Computed values

TiBr4 on clean α-Al2O3(0001), coverage 0.73 per nm², intact / RPBE-D3//r2SCAN+rVV10 (remark: not checked against measurements; partly dissociated, with a bond stretched by over 18%) / adsorption energy (negative if bound) -3.03 eV
BuSH adsorbed on amorphous SiO2 with 2.1 OSiMe3 and 2.1 OH per nm², coverage 0.69 per nm², intact / r2SCAN+rVV10 (remark: not checked against measurements; one small patch, and a learned potential made the glass; the surface is metastable, as it has a lower form) / adsorption energy (negative if bound) -0.66 eV
EtSH adsorbed on Si(100)-(2×1), with one NH2 and one H on each dimer, and every NH2 on the same side of the row, coverage 0.85 per nm², intact / ωB97M-V//r2SCAN+rVV10 (remark: not checked against measurements) / adsorption energy (negative if bound) -0.43 eV
EtSH adsorbed on bare monoclinic HfO2(-111), coverage 0.76 per nm², intact / HSE06-D3//r2SCAN+rVV10 (remark: not checked against measurements; at best metastable, as a reacted form is lower in r2SCAN+rVV10) / adsorption energy (negative if bound) -1.25 eV
H2O on the (110) surface of molybdenum / r2SCAN+rVV10//rev-vdW-DF2 (remark: the same calculation in rev-vdW-DF2 missed its lab check) / adsorption energy (negative if bound) -0.79 eV
N2* on O-precovered Ru(0001), 11.8 O nm⁻², 1.02 nm² cell / rev-vdW-DF2 (remark: this method missed its lab check on clean surfaces) / adsorption energy (negative if bound) -0.28 eV / change in adsorption energy from the clean surface (positive if weaker) 0.47 eV
Mo(N(CH3)2)4 adsorbed on Si-terminated tetragonal MoSi2(112) precovered with 3.6 N(CH3)2 per nm², 1.65 nm² cell / r2SCAN+rVV10//rev-vdW-DF2 (remark: the same calculation in rev-vdW-DF2 missed its lab check on clean surfaces) / adsorption energy (negative if bound) -0.81 eV
HfCp(NMe2)3 adsorbed on fluorinated wurtzite ZnO(10-10), with 11.9 F per nm², coverage 0.50 per nm², intact / RPBE-D3//r2SCAN+rVV10 (remark: not checked against measurements; the surface is metastable, as it has a lower form; a bond of the surface opens) / adsorption energy (negative if bound) -2.12 eV